We ran r2SCAN+rVV10 on the reaction C3H7O* → C3H7* + O* at a full inhibitor layer of isopropanol (bound by iPrOH → C3H7O* + ½ H2; 3.4 per nm²) on clean (111) surface of copper (1.48 nm² cell) and found that its O-C distance at the transition state (a bond that the reaction breaks) is 2.21 Å and its lower bound on the transition state's imaginary frequency is 340 cm-1.